First-principles data

At the HSE06+D3 level, trigonal Bi2Br2STe (space group No. 156) shows a crystal density of 6.175 g/cm3, an average nearest-neighbor distance of 2.929 Å, a cell parameter a of 4.168 Å, a lattice parameter c of 13.18 Å and an average of the 3 shortest interatomic distances from the Br site of 3.061 Å.
At the DFT (LDA) level, tetragonal CaNPdSi (space group No. 129) shows a V/N of 15 Å³ per atom.
According to DFT (PBEsol), rhombohedral AsClSr2 (space group No. 166) has a softest optical mode frequency at q = 0 (negative if unstable) of 86.29 1/cm.
According to DFT (PBEsol), monoclinic Cu2NiO4Pb (space group No. 10) (remark: not the ground state) has a V/N of 13 Å³ per atom.
At the SCAN level, tetragonal AlPRu2 (space group No. 123) shows an E_f of -0.7 eV per atom.
At the DFT (PBEsol) level, rhombohedral CdGaInO4 (space group No. 160) (lattice fixed to that of InGaZnO4) shows a softest optical mode frequency at q = 0 (negative if unstable) of 49.36 1/cm.
At the MACE-MPA-0 (machine-learned potential) level, LiLa2NbO6 (space group P21/c) (-1% biaxial strain in the (001) plane) shows a ΔE vs. the undeformed cell of 1.256 meV per atom and an average in-plane stress (tensile positive) of -1.536 GPa.
At the PET-OMAD-S (machine-learned potential) level, rhombohedral BeS2Se2Zn3 (space group No. 160) shows a GH of 34.85 GPa, a Young's modulus (Voigt–Reuss–Hill average) of 90.02 GPa, an elastic constant C11 of 123.7 GPa, an elastic constant C12 of 47.76 GPa, an elastic constant C13 of 40.79 GPa and an elastic constant C33 of 141.8 GPa.
At the DFT (PBEsol) level, triclinic Br2Cu2HgI2 (space group No. 1) (remark: without LO-TO splitting) shows a highest phonon wavenumber at q = 0 (without LO–TO splitting) of 166 1/cm.
According to DFT (r2SCAN), rhombohedral B2GaO6Sr (space group No. 148) has a cell parameter a of 4.856 Å, a lattice parameter c of 16.64 Å, a crystal density of 4.032 g/cm3, an average nearest-neighbor distance of 1.545 Å, a minimum first-shell coordination distance d_min of Ga of 1.973 Å and a distance from gallium to the furthest atom in its first coordination sphere of 1.973 Å.
At the rigid-ion Morse (force field) level, tetragonal ordered Mg0.5Zn0.5O (space group No. 123) (+3% uniaxial strain parallel to [110]) shows a ΔE vs. the undeformed cell of 5.470 meV per atom and a uniaxial tensile stress (negative in compression) of 5.915 GPa.
According to DFT (PBEsol), Cu3In4 (space group Cmmm) has a density of electronic states g(E) within roughly 0.2 eV on either side of the Fermi level of 0.322 states/eV per atom.